Computed values

Calculations on oxygen vacancy near the HfO2/GaN(0001) interface (1.5 Å into the amorphous HfO2 from interface 2, the N face, (000-1), of GaN against HfO2, at a site bonded to 3 Hf) with r2SCAN meta-GGA (remark: one site in one model; one charge is only metastable; the glass itself may hold the carrier; the same calculation in HSE06 missed its lab check) yield a transition level above valence band of GaN (-1/-2) of 3.28 eV.